| formula | symmetry | case | functional | average electron speed at the Fermi level [10⁵ m/s] | E(ε) − E(0) [meV atom⁻¹] | uniaxial stress (tension positive) [GPa] |
|---|---|---|---|---|---|---|
| MgCe | Pm-3m, No. 221 | +2.4% strain along the [001] axis, no transverse cell relaxation | DFT (PBE) | 0.917 | 3.162 | 1.001 |